Simulation summary

C on N's site in a stack of monoclinic HfO2(010) between TiN(001) electrodes with 7.5 more O per nm², in the electrode's outer plane at interface 1, at a site bonded to 5 Ti, 9.4×10¹³ per cm² | LAK (remark: one site in one model; only its sign was checked against measurements) | change in n-type Schottky barrier height, ΔSBH_n (positive with rising EWF) 0.05 eV
Al on Ta's site in a stack of amorphous SiO2 between TaN(001) electrodes with 4.0 more O per nm², 2.1 Å from the electrode's outer plane at interface 1, at a site bonded to 5 N + 1 O, 8.0×10¹³ per cm² | r²SCAN (remark: one site in one model; the defect moves or rebonds away from this site; includes another atom's leaving its site; another form of the defect shifts it differently; only its sign was checked against measurements) | change in n-type Schottky barrier height, ΔSBH_n (positive with rising EWF) -1.29 eV
substitutional Sr at the Al site in an amorphous Al2O3 stack between Mo(110) electrodes with 6.2 extra O/nm², 2.4 Å from the electrode's outer plane at interface 1, at a site bonded to 5 O, 8.9×10¹³ per cm² | GGA-PBEsol (remark: one site in one model; only its sign was checked against measurements) | change in n-type Schottky barrier height, ΔSBH_n (positive with rising EWF) 0.30 eV